With derived from the RPA on formation and cohesion (on r2SCAN's orbitals), we obtain for PbCuF₆ in P-1 a RPA formation energy per F atom of -2.44 eV.
Calculations on sodium hexafluorostannate(IV) in P4₂/mnm with derived from the RPA on formation and cohesion (on r2SCAN's orbitals) yield a RPA formation energy per F atom of -4.35 eV.
With derived from the RPA on formation and cohesion (on r2SCAN's orbitals), we obtain for PbMnF6 in Fm-3m a RPA formation energy per F atom of -3.21 eV.